Within hybrid DFT (HSE06), CdSc2 [No. 69] is found to have a calculated band gap of 0.00 eV. Within HLE17, the (110) surface of NbIrCuAl [F-43m] (6.5 Å film) is found to have a calculated band gap of 0.00 eV. Within hybrid DFT (HSE06), Pd4NiIn5 [P4/mmm] is found to have a calculated band gap of 0.00 eV. Sc3Si [Pnma] was studied in hybrid DFT (HSE06), where its calculated band gap equals 0.00 eV. Within DFT (PBEsol), the HgCd2S2Te (010) surface [No. 44] (12.9 Å thick) is found to have a calculated band gap of 0.58 eV. TiLi2N2 [No. 164] was studied in HSE12s, where its calculated band gap equals 2.09 eV. the Cu2V (11-20) surface [No. 191] (8.3 Å thick) was studied in hybrid DFT (HSE06), where its calculated band gap equals 0.00 eV. the Ga3In2PAs4 (010) surface [No. 44] (10.2 Å thick) was studied in HSEsol, where its calculated band gap equals 1.15 eV.